DFT results

MgNi4O8 in R-3m was studied in Boltzmann equation in r2SCAN+U (remark: without scattering by spins), where its ratio of the best direction's lattice thermal conductivity to the worst's at 300 K by the Boltzmann equation in r2SCAN+U equals 4.59, its lattice thermal conductivity in its worst direction at 300 K by the Boltzmann equation in r2SCAN+U equals 9.66 W/(m K), its mean lattice thermal conductivity at 300 K by the Boltzmann equation in r2SCAN+U equals 32.81 W/(m K) and its mean lattice thermal conductivity in r2SCAN+U at 300 K in grains of 20 nm equals 8.87 W/(m K).
Within Boltzmann equation in r2SCAN+U, magnesium iron niobium oxide (Mg30FeNbO32) in P4/mmm (remark: without scattering by spins) is found to have a ratio of the best direction's lattice thermal conductivity to the worst's at 300 K by the Boltzmann equation in r2SCAN+U of 1.02, a lattice thermal conductivity in r2SCAN+U at 300 K in the worst direction of 18.5 W/(m K) and a mean lattice thermal conductivity at 300 K by the Boltzmann equation in r2SCAN+U of 18.68 W/(m K).
Mg2MoO4 in P4122 was studied in Boltzmann equation in r2SCAN+U (remark: without scattering by spins), where its ratio of the best direction's lattice thermal conductivity to the worst's at 300 K by the Boltzmann equation in r2SCAN+U equals 1.10, its lattice thermal conductivity in its worst direction at 300 K by the Boltzmann equation in r2SCAN+U equals 13.83 W/(m K) and its mean lattice thermal conductivity in r2SCAN+U at 300 K equals 14.8 W/(m K).
Within Boltzmann equation in r2SCAN+U, Ba2NiUO6 in Fm-3m (remark: without scattering by spins) is found to have a ratio of the best direction's lattice thermal conductivity to the worst's at 300 K by the Boltzmann equation in r2SCAN+U of 1.00, a lattice thermal conductivity in its worst direction at 300 K by the Boltzmann equation in r2SCAN+U of 4.58 W/(m K) and a mean lattice thermal conductivity in r2SCAN+U at 300 K of 4.58 W/(m K).
Within Boltzmann equation in r2SCAN+U, copper scandium oxide (Cu2ScO4) in C2/c (remark: without scattering by spins) is found to have a ratio of the best direction's lattice thermal conductivity to the worst's at 300 K by the Boltzmann equation in r2SCAN+U of 1.39, a lattice thermal conductivity in its worst direction at 300 K by the Boltzmann equation in r2SCAN+U of 11.42 W/(m K) and a mean lattice thermal conductivity in r2SCAN+U at 300 K of 13.24 W/(m K).
nickel(II) metavanadate in C2/m was studied in Boltzmann equation in r2SCAN+U (remark: without scattering by spins), where its ratio of the best direction's lattice thermal conductivity to the worst's at 300 K by the Boltzmann equation in r2SCAN+U equals 2.21, its lattice thermal conductivity in its worst direction at 300 K by the Boltzmann equation in r2SCAN+U equals 3.01 W/(m K) and its mean lattice thermal conductivity in r2SCAN+U at 300 K equals 5.01 W/(m K).
Within Boltzmann equation in r2SCAN+U, CaLaFeTaO6 in Pc (remark: without scattering by spins) is found to have a ratio of the best direction's lattice thermal conductivity to the worst's at 300 K by the Boltzmann equation in r2SCAN+U of 1.33, a lattice thermal conductivity in r2SCAN+U at 300 K in the worst direction of 2.51 W/(m K) and a mean lattice thermal conductivity at 300 K by the Boltzmann equation in r2SCAN+U of 2.88 W/(m K).
manganese metatitanate in R3c was studied in Boltzmann equation in r2SCAN+U (remark: without scattering by spins), where its ratio of the best direction's lattice thermal conductivity to the worst's at 300 K by the Boltzmann equation in r2SCAN+U equals 1.02, its lattice thermal conductivity in r2SCAN+U at 300 K in the worst direction equals 7.40 W/(m K) and its mean lattice thermal conductivity at 300 K by the Boltzmann equation in r2SCAN+U equals 7.50 W/(m K).
orthorhombic chromium(III) vanadate was studied in Boltzmann equation in r2SCAN+U (remark: without scattering by spins), where its ratio of the best direction's lattice thermal conductivity to the worst's at 300 K by the Boltzmann equation in r2SCAN+U equals 1.11, its lattice thermal conductivity in its worst direction at 300 K by the Boltzmann equation in r2SCAN+U equals 26.47 W/(m K) and its mean lattice thermal conductivity in r2SCAN+U at 300 K equals 28.3 W/(m K).
Within Boltzmann equation in r2SCAN+U, CoSn(BO3)2 in R-3 (remark: without scattering by spins) is found to have a ratio of the best direction's lattice thermal conductivity to the worst's at 300 K by the Boltzmann equation in r2SCAN+U of 1.31, a lattice thermal conductivity in its worst direction at 300 K by the Boltzmann equation in r2SCAN+U of 12.53 W/(m K) and a mean lattice thermal conductivity in r2SCAN+U at 300 K of 15.1 W/(m K).
Within Boltzmann equation in r2SCAN+U, copper zinc vanadium oxide (Cu3ZnV4O14) in P1 (remark: without scattering by spins) is found to have a ratio of the best direction's lattice thermal conductivity to the worst's at 300 K by the Boltzmann equation in r2SCAN+U of 1.90, a lattice thermal conductivity in r2SCAN+U at 300 K in the worst direction of 0.94 W/(m K) and a mean lattice thermal conductivity at 300 K by the Boltzmann equation in r2SCAN+U of 1.48 W/(m K).
Within Boltzmann equation in r2SCAN+U, calcium vanadium oxide (Ca2V3O8) in C2/m (remark: without scattering by spins) is found to have a ratio of the best direction's lattice thermal conductivity to the worst's at 300 K by the Boltzmann equation in r2SCAN+U of 1.16, a lattice thermal conductivity in r2SCAN+U at 300 K in the worst direction of 5.49 W/(m K) and a mean lattice thermal conductivity at 300 K by the Boltzmann equation in r2SCAN+U of 5.79 W/(m K).
radium copper oxide (RaCu2O3) in Cmmm was studied in Boltzmann equation in r2SCAN+U (remark: without scattering by spins), where its ratio of the best direction's lattice thermal conductivity to the worst's at 300 K by the Boltzmann equation in r2SCAN+U equals 2.37, its lattice thermal conductivity in its worst direction at 300 K by the Boltzmann equation in r2SCAN+U equals 3.38 W/(m K) and its mean lattice thermal conductivity in r2SCAN+U at 300 K equals 6.00 W/(m K).
Cu2Nb2O7 in P-1 was studied in Boltzmann equation in r2SCAN+U (remark: without scattering by spins), where its ratio of the best direction's lattice thermal conductivity to the worst's at 300 K by the Boltzmann equation in r2SCAN+U equals 1.88, its lattice thermal conductivity in its worst direction at 300 K by the Boltzmann equation in r2SCAN+U equals 1.48 W/(m K), its mean lattice thermal conductivity at 300 K by the Boltzmann equation in r2SCAN+U equals 1.92 W/(m K) and its mean lattice thermal conductivity in r2SCAN+U at 300 K in grains of 50 nm equals 1.6 W/(m K).
Within Boltzmann equation in r2SCAN+U, iron vanadium oxide (FeV2O6) in C2/c (remark: without scattering by spins) is found to have a ratio of the best direction's lattice thermal conductivity to the worst's at 300 K by the Boltzmann equation in r2SCAN+U of 1.63, a lattice thermal conductivity in r2SCAN+U at 300 K in the worst direction of 1.95 W/(m K) and a mean lattice thermal conductivity at 300 K by the Boltzmann equation in r2SCAN+U of 2.37 W/(m K).
In3CrO6 in R-3 was studied in Boltzmann equation in r2SCAN+U (remark: without scattering by spins), where its ratio of the best direction's lattice thermal conductivity to the worst's at 300 K by the Boltzmann equation in r2SCAN+U equals 1.18, its lattice thermal conductivity in its worst direction at 300 K by the Boltzmann equation in r2SCAN+U equals 12.36 W/(m K) and its mean lattice thermal conductivity in r2SCAN+U at 300 K equals 13.86 W/(m K).